Computed values

PBE0-D3(BJ)//ωB97X-D3(BJ) predicts that the gas-phase ion-pair formation e⁻ + Si(SiCl3) → Si⁺ + SiCl3⁻ + e⁻ (remark: not checked against measurements) has a thermodynamic threshold energy at 0 K of 8.20 eV.
ωB97M-V//ωB97X-D3(BJ) gives gaseous InH3(NHMe2) (name: (dimethylamine)trihydridoindium) a H 1s contribution to the hole orbital after ionisation without geometry relaxation of 67 %, an In 5p contribution to the hole orbital after ionisation without geometry relaxation of 28 % and an rms radius of the orbital vacated by ionization without geometry relaxation of 1.8 Å.
ωB97M-V//ωB97X-D3(BJ) predicts that the gas-phase dissociation Ta(O)Me⁻ → TaO⁻ + CH3 (remark: not checked against measurements) has a 0 K dissociation energy of 3.06 eV.
r2SCAN + Boltzmann transport gives beta-zirconium monosilicide in Cmcm, No. 63 (remark: this method missed its lab check) an electron-phonon resistivity at 673 K along [100] of 37.1 μΩ-cm, an electron-phonon resistivity at 673 K along [010] of 35.8 μΩ-cm, a phonon-limited electrical resistivity along c at 673 K of 28.1 μΩ-cm and a direction-averaged phonon-limited resistivity at 673 K of 33.2 μΩ-cm.
RPBE ΔSCF on r2SCAN+rVV10 geometries gives an In atom (in ClIn; bonded to Cl, and to 3 Cu of the surface) of reacted InCl3 (split into ClIn (on Cu) and 2 × Cl (on Cu)) on Cu(111) (clean surface) (areal coverage of 1.14 per square nanometer) (remark: not checked against measurements; other products may be lower) an In 3d5/2 BE shift from In with 3 bonded Cl neighbors in InCl3 vapor (WF of the adsorbate-free surface added) of -4.13 eV.
PBE0-D3(BJ)//ωB97X-D3(BJ) predicts that the gas-phase dissociative ionization e⁻ + IrCp(CO)(PMe3) → Ir(CO)(PMe3)⁺ + Cp + 2 e⁻ (remark: not checked against measurements) has a thermodynamic threshold energy at 0 K of 10.63 eV.
PBE0-D3(BJ) gives the gas-phase reaction CH3N(CH3)CH2CHCH2 → CH3N(CH3)CHCHCH2 + H (remark: not checked against measurements) a reaction enthalpy ΔrH at T = 298 K of 302.1 kJ/mol and a ΔS at 298 K and 1 bar of 122 J/(mol K).
transition-state theory on ωB97M-V//r2SCAN+rVV10 gives the reaction O-InMe2* + H2O → O-InMe(OH)* + CH4 (co-reactant's ligand exchange; following O-H* + InMe3 → O-InMe2* + CH4; the grafted In is bonded to one O and one OH of the surface) on hydroxylated bixbyite In2O3(111), OH_br density = 3.4 nm⁻² (br = bridging) (cell cross-section 1.78 nm² parallel to the surface) (remark: r2SCAN+rVV10 missed its lab check on barriers; a higher saddle may lie on the way; the barrier may be largely the molecule's release from another site) a lg(r/s⁻¹) per free surface site, gas → TS, 1 Torr, 200 °C of -3.9, a lg(r/s⁻¹) per free surface site, gas → TS, 1 Torr, 300 °C of -2.8, a lg(r/s⁻¹) per free surface site, gas → TS, 1 Torr, 400 °C of -2.0, a base-10 logarithm of the rate constant (s⁻¹) at 100 °C, with the adsorbed state as the initial state of -7.6, a base-10 logarithm of the rate constant (s⁻¹) at 200 °C, with the adsorbed state as the initial state of -3.2 and a base-10 logarithm of the rate constant (s⁻¹) at 300 °C, with the adsorbed state as the initial state of -0.3.
PBEsol + Boltzmann transport with a constant mean free path gives Ta2Se3 in P21/m, No. 11 (r²SCAN geometry, b < a < c setting) (remark: the same calculation in r2SCAN missed its lab check; a component's sign depends on the scattering that is assumed; so anisotropic that a polycrystal's value can lie far from the mean) an ordinary RH at 295 K (low-field limit, directional average, negative if electron-like) of -0.055 ×10⁻¹⁰ m³/C.
LDA gives Zr-alloyed polar Pca2₁ HfO2 with Zr on 25% of cation sites (zero stress, one Hf24Zr8O64 SQS supercell, coherent switching path through the t-phase) (remark: not checked against measurements) a polarization reversal barrier of 67.4 meV per formula unit, an energy of the polarization-reversed state with respect to the starting state, for a fixed dopant arrangement of -0.1 meV per formula unit and a spontaneous polarization Ps (half the switched charge along c) of 56.8 μC/cm².
r2SCAN + Boltzmann transport with a constant mean free path predicts that SrPtSi in P213, No. 198 (after r2SCAN structural relaxation) (remark: this method missed its lab check) has an ordinary low-field Hall coefficient RH at 295 K (negative for electrons) of 11.2 ×10⁻¹⁰ m³/C.
HSE06 gives the (Ni_i–B_Si) defect complex in elemental silicon (Si) (minimum-energy configuration at every charge state) a trap level Et − Ev (0/-) of 0.54 eV, a pressure coefficient of ε(0/-1) − EV of -17 meV/GPa and a pressure coefficient of the depth of the (0/-1) charge transition level below the conduction band edge of -1 meV/GPa.
r2SCAN+rVV10 predicts that the ligand transfer F* + Zn(C2H5)2 → C2H5* + ZnF(C2H5), which hands C2H5 to a top Hf atom (originally bonded to 5 F and 3 O) on fluorinated monoclinic HfO2(-111), with 18.3 F per nm² (1.31 nm² cell) (remark: the starting site has a lower form; the surface is metastable, as it has a lower form) has a r(C-Hf) at the TS, bond formed of 2.45 Å, a r(Zn-F) at the TS, bond formed of 2.50 Å, a zinc-carbon distance in the transition-state geometry, for the bond that breaks of 2.09 Å, a F-Hf distance at the transition state, a bond that the reaction breaks, shorter of two of 1.96 Å, a F–Hf distance at the saddle point, longer of two bonds broken by the reaction of 3.20 Å and a minimum possible magnitude of the TS imaginary frequency of 110 cm^-1.
rev-vdW-DF2 predicts that CH3NH/t-WSi2(112) (Si-terminated) has a d(N_ads–Si_surf), shortest of 1.72 Å, a carbon–hydrogen bond length in the adsorbate of 1.10 Å, a carbon–nitrogen bond length in the adsorbate of 1.46 Å and a nitrogen–hydrogen bond length in the adsorbate of 1.02 Å.
r2SCAN+rVV10 gives zb-AlN:Ga with Ga on 83.3% of cation sites (fully relaxed Ga40Al8N48 supercell, one special quasi-random structure) (remark: not checked against measurements) a relative energy (wurtzite phase = 0) of 16.2 meV per formula unit.
DD-r2SCAN gives V_N in aluminium nitride (AlN) (net spin moment: 1 μB for charge +2, 0 μB for charge +1) (remark: such barriers missed their lab check, and real ones can be far lower) a hole capture barrier Eb (classical, CCD, initial charge state q = +1) of 0.05 eV and an activation barrier for capture of a hole at charge +1, Marcus model of 0.02 eV.
RPBE + dilute-defect thermodynamics gives scandium trialuminide (Al3Sc) in Pm-3m, No. 221 (Al excess of 0.2 at.%) (remark: the same calculation in r2SCAN missed its lab check on diffusion in compounds; a lower path may exist) a sum of effective vacancy formation energy and migration energy for diffusion via Sc vacancies at 300 °C of 3.22 eV and an effective activation energy for divacancy-mediated diffusion at 300 °C (formation + migration) of 3.12 eV.
harmonic transition-state theory on RPBE//rev-vdW-DF2 predicts that the elementary step CH3CCH* → CH2CCH* + H* at the N/Ti-terminated (100) surface of TiN (remark: the reactant is unbound in this method, so this means little) has a log10 of the forward rate constant in s⁻¹ at 200 °C of 3.3, a log10 of the forward rate constant in s⁻¹ at 300 °C of 5.2 and a log10 of the forward rate constant in s⁻¹ at 400 °C of 6.4.
r2SCAN-D4//ωB97X-D3(BJ) predicts that the gas-phase ion-pair formation e⁻ + MnBr → Mn⁺ + Br⁻ + e⁻ (remark: not checked against measurements) has a thermodynamic threshold energy at 0 K of 7.16 eV.
B2GP-PLYP-D3(BJ)//ωB97X-D3(BJ) predicts that the process e⁻ + WF(OH) → WF + OH⁻ (dissociative attachment, gas phase) (remark: not checked against measurements; a ground state's spin is unsure) has a thermodynamic threshold energy at 0 K of 3.85 eV.
r2SCAN gives gold in place of an titanium atom in amorphous Ti42Si8N50 (mean value over the sites sampled) (remark: not checked against measurements; a learned potential made the glass) an E_sub (vs. bulk Au and bulk Ti) of 3.77 eV.
scalar-relativistic r2SCAN predicts that an isolated pair of neutral Cu and Rh atoms (lowest electronic state found, relative to the separate atoms) (remark: not checked against measurements) has an energy relative to the separated atoms at R = 0.3 Å of 8265.8 eV, an energy relative to the separated atoms at R = 0.35 Å of 5551.8 eV, an energy relative to the separated atoms at R = 0.4 Å of 3844.0 eV, an energy relative to the separated atoms at R = 0.45 Å of 2754.8 eV, an energy relative to the separated atoms at R = 0.5 Å of 2019.6 eV and an energy relative to the separated atoms at R = 0.6 Å of 1052.5 eV.
r2SCAN+rVV10 gives aniline adsorbed on W(110), with half a layer of O in threefold hollows (2×1) (1.13 nm² cell) (remark: not checked against measurements) a non-dissociative adsorption energy (negative if bound) of -1.35 eV.
HSE06 predicts that oxygen vacancy in 1:1:2 amorphous In-Ga-Zn oxide (In:Ga:Zn cation ratio) (realization no. 5 of the 162-atom cell, electron chemical potential at the CBM, atomic reference ½O2) (remark: a learned potential made the glass; not checked against measurements) has a combined formation (lowest) and long-range migration energy, E_f + Eb, in the +2 charge state of 4.11 eV.